Simulation summary

r²SCAN+U run on LiV4O10 (space group Pm, monoclinic) finished: formation energy = -2.35 eV/atom
isotropic Eliashberg theory in r²SCAN run on Cu3Ga (space group I4/mmm) finished: superconducting temperature by isotropic Eliashberg theory = 0.0 K
r²SCAN+U run on Sr2V3O9 (space group Cc, monoclinic) finished: lowest optical vibration at Γ = 36 cm⁻¹
r²SCAN+rVV10 run on Ge2TeSe2 (space group Cc, monoclinic) finished: volume = 35.2 Å³/atom
r2SCAN run on ScHfSn (space group P63/mmc, hexagonal) finished: formation energy = -0.45 eV/atom
r2SCAN run on NbCoAs (space group Pnma, orthorhombic) finished: volume = 13.9 Å³/atom
r2SCAN run on YNi3Si2 (space group P6/mmm), (20-21) surface finished: surface energy = 1.67 J/m2
r²SCAN+rVV10 run on Ca3N2 (space group Ia-3), (111) surface finished: ionization potential = 2.45 eV
r2SCAN run on Ta6MoFe (space group I4/mmm, tetragonal) finished: largest atomic moment = 1.64 μB, magnetisation = 0.00 T, size of the spin polarisation at Fermi level = 0.00 %, lead of parallel spins over the best other order = -18 meV per magnetic atom
r²SCAN+rVV10 run on Li2NiIn (space group F-43m, cubic) finished: magnetic moment = 0.00 μB/atom
r²SCAN+rVV10 run on ZnBeO2 (space group I-42d) finished: shear modulus = 88 GPa, Young's modulus = 228 GPa
r2SCAN run on Ca2RhAl3 (11-20) (space group P63/mmc, hexagonal) finished: work function = 3.50 eV
r²SCAN+rVV10 run on MgPdAl (space group Pnma, orthorhombic) finished: magnetic moment = 0.00 μB/atom
r2SCAN run on ZrTa5C6 (space group C2/m, monoclinic) finished: magnetic moment = 0.00 μB/atom
r2SCAN run on MnNiSi2 (space group P21, monoclinic) finished: formation energy = -0.39 eV/atom
r²SCAN+rVV10 run on Al4SiC4 (space group P63mc, hexagonal) finished: lattice thermal conductivity along a at 300 K by the Boltzmann equation in r2SCAN = 33.59 W/(m K), lattice thermal conductivity along b at 300 K by the Boltzmann equation in r2SCAN = 33.59 W/(m K), lattice thermal conductivity along c at 300 K by the Boltzmann equation in r2SCAN = 20.79 W/(m K), free path beyond which half of the heat is carried at 300 K by the Boltzmann equation in r2SCAN = 48.7 nm, mean lattice thermal conductivity with one isotope of each element at 300 K by the Boltzmann equation in r2SCAN = 29.57 W/(m K), share of the heat-carrying phonons' scattering that is by four-phonon collisions at 300 K by the Boltzmann equation in r2SCAN = 3.0 %
an independent-particle absorption spectrum (r²SCAN+rVV10, shifted to G0W0's gap) run on ZnAl2Se4 (space group I-4) finished: calculated height of the onset of absorption above the band gap = 0.02 eV
r²SCAN+rVV10 run on MgBeSi2P4 (space group I-4, tetragonal) finished: shear modulus = 51 GPa, Young's modulus = 129 GPa
HSE06 run on Gd3SbO7 (space group Cmcm, orthorhombic) finished: calculated least direct gap = 4.94 eV, calculated band gap with spin-orbit coupling = 4.62 eV
r²SCAN with independent particles and HSE06's gap, where absorption reaches 1 per μm run on Al2V4O9 (space group P-3c1, trigonal) finished: photon energy at which absorption reaches 1 per μm = 2.34 eV
r2SCAN run on Y2O2Te (space group C2/c), (100) surface (remark: may be polar) finished: surface energy = 1.69 J/m2
r²SCAN, with HSE06's ε∞ run on Li2MnSnO4 (space group Pc, monoclinic) finished: static dielectric constant = 7.4
r2SCAN run on Er3Ag2Ga9 (1 3 0) (space group Immm, orthorhombic) finished: surface energy = 0.95 J/m2
r²SCAN+rVV10 run on RhSbAs (space group P21/c, monoclinic) finished: formation energy = -0.57 eV/atom